According to DFT (r2SCAN), a Pb$_{Ag}$ center in AgPdY$_{2}$ in No. 225 (x_Pb = 12.5%) has a density of states within about 0.4 eV of the Fermi energy of 0.617 states/eV per atom. At the LAK level, SnInCu in No. 216 shows a density of states within about 0.4 eV of the Fermi energy of 0.343 states/eV per atom. At the MVS level, cubic perovskite MoBaO$_{3}$ shows a density of states within about 0.4 eV of the Fermi energy of 0.406 states/eV per atom. According to DFT (r2SCAN), a Ru$_{Rh}$ center in ThCr2Si2-type Rh$_{2}$BaAs$_{2}$ in No. 139 (x_Ru = 25%) has a density of states within about 0.4 eV of the Fermi energy of 0.535 states/eV per atom. According to AM05, an Au$_{Pt}$ center in PtSr$_{3}$ in No. 149 (1 of 6 replaced) has a density of states within about 0.4 eV of the Fermi energy of 0.665 states/eV per atom. According to DFT (r2SCAN), InCu$_{2}$Rh in No. 119 has a density of states within about 0.4 eV of the Fermi energy of 0.358 states/eV per atom. At the DFT-PBEsol level, a neutral V$_{Sn}$ center (12-fold site) in Sn$_{5}$RhLa in No. 123 (28-site supercell) shows a density of states within about 0.4 eV of the Fermi energy of 0.475 states/eV per atom. At the r2SCAN+SOC level, Mo$_{3}$Ta$_{5}$ in No. 25 shows a density of states within about 0.4 eV of the Fermi energy of 0.874 states/eV per atom. According to hybrid DFT (HSE06), a neutral V$_{Nb}$ center in NbYN$_{2}$ in No. 62 (32-site supercell) has a density of states within about 0.4 eV of the Fermi energy of 0.202 states/eV per atom. According to MS-PBEl, Pt$_{5}$Ge in No. 12 has a density of states within about 0.4 eV of the Fermi energy of 0.796 states/eV per atom. According to DFT-PBEsol, Ni$_{4}$ScLa in No. 191 has a density of states within about 0.4 eV of the Fermi energy of 0.890 states/eV per atom, a spin polarization P close to the Fermi level of -1.38 % and a highest spin moment of any atom of 0.064 μB. According to BEEF-vdW, Cu4In5Sn3 in I-42m has a density of states within about 0.4 eV of the Fermi energy of 0.349 states/eV per atom. According to DFT-PBEsol, Ni substituting for Si (site 3 of 3) in Pd4GeSi3 in Pm (1 in 12) (remark: doubtful: the average over energy may be far from the value at the Fermi level itself, and can even change the other way) has a density of states within about 0.4 eV of the Fermi energy of 0.282 states/eV per atom. According to HSE06+D3(BJ), a neutral H interstitial in TiSn2PtS8 in P2/m (24-atom cell) has a density of states within about 0.4 eV of the Fermi energy of 0.089 states/eV per atom. According to SOGGA, Ni substituting for Co in TiNbMoCo in F-43m (1 in 8) has a density of states within about 0.4 eV of the Fermi energy of 0.769 states/eV per atom. According to MVS, a neutral Hf vacancy in ScHf6N8 in Fm-3m (30-atom cell) has a density of states within about 0.4 eV of the Fermi energy of 0.085 states/eV per atom. At the optB86b-vdW level, a N$_{O}$ center in PtCaRa$_{2}$O$_{6}$ in No. 225 (1 of 24 replaced) shows a density of states within about 0.4 eV of the Fermi energy of 0.645 states/eV per atom. At the r2SCAN-L level, Ti3TaN in Pm-3m shows a density of states within about 0.4 eV of the Fermi energy of 0.646 states/eV per atom. According to DFT-PBEsol, a neutral La$_{i}$ center in Pt$_{4}$La$_{3}$Ge$_{4}$ in No. 71 (33-site supercell) has a density of states within about 0.4 eV of the Fermi energy of 0.602 states/eV per atom. According to r2SCAN+rVV10, C substituting for N in Ba4N2F in R-3m (1 in 8) has a density of states within about 0.4 eV of the Fermi energy of 0.249 states/eV per atom. According to r2SCAN+rVV10, Hf substituting for Ti in TiTaWRu in P4mm (1 in 8) has a density of states within about 0.4 eV of the Fermi energy of 0.536 states/eV per atom. According to DFT (r2SCAN), IrMnHf$_{2}$ in No. 225 has a density of states within about 0.4 eV of the Fermi energy of 0.205 states/eV per atom. At the DFT (r2SCAN) level, a neutral Sc$_{V}$ center in Al$_{8}$V$_{4}$Sc in No. 139 (26-site supercell) (remark: doubtful: the cells may be in different spin or electronic states, so their differences needn't come from the stated change) shows a density of states within about 0.4 eV of the Fermi energy of 0.523 states/eV per atom. According to DFT-PBEsol, a neutral Bi$_{Rh}$ center in Bi$_{2}$RhTi$_{4}$ in No. 15 (28-site supercell) has a density of states within about 0.4 eV of the Fermi energy of 1.117 states/eV per atom. According to SCAN+rVV10, Mo$_{2}$Ti$_{3}$Si$_{3}$ in No. 38 has a density of states within about 0.4 eV of the Fermi energy of 0.689 states/eV per atom. According to hybrid DFT (HSE06), a neutral Cr$_{Mg}$ center in Mn$_{3}$CrMg$_{2}$S$_{8}$ in No. 166 (28-site supercell) has a density of states within about 0.4 eV of the Fermi energy of 0.221 states/eV per atom, a spin polarization P close to the Fermi level of 99.99 %, a net magnetic moment of the simulation cell (spin only) of 34 μB and a highest spin moment of any atom of 3.946 μB. According to OFR2, Ga$_{4}$BiTi$_{7}$N$_{4}$ in No. 164 (distant dopant pair) has a density of states within about 0.4 eV of the Fermi energy of 0.473 states/eV per atom. According to hybrid DFT (HSE06), a Ru$_{Nb}$ center in Nb (niobium metal) (1 of 32 replaced) has a density of states within about 0.4 eV of the Fermi energy of 1.126 states/eV per atom. At the r2SCAN+rVV10 level, a Ge$_{Ni}$ center in Cu3Au-type Ni$_{3}$Mn (1 of 24 replaced) shows a density of states within about 0.4 eV of the Fermi energy of 0.600 states/eV per atom, a spin polarization P close to the Fermi level of -24.72 % and a highest spin moment of any atom of 3.616 μB. At the hybrid DFT (HSE06) level, Sr substituting for La (13-fold site) in La6CoTe2 in P31m (1 in 18) shows a density of states within about 0.4 eV of the Fermi energy of 0.813 states/eV per atom. At the r2SCAN+rVV10 level, Al$_{7}$Ni$_{4}$Pt$_{3}$ in No. 123 shows a density of states within about 0.4 eV of the Fermi energy of 0.396 states/eV per atom. At the HSE12s level, a Cr$_{Mn}$ center in Cu2Sb-type manganese aluminum germanide (1 of 8 replaced) shows a density of states within about 0.4 eV of the Fermi energy of 0.259 states/eV per atom, a spin polarization P close to the Fermi level of -19.52 %, a net magnetic moment of the simulation cell (spin only) of 27.84 μB and a highest spin moment of any atom of 3.860 μB.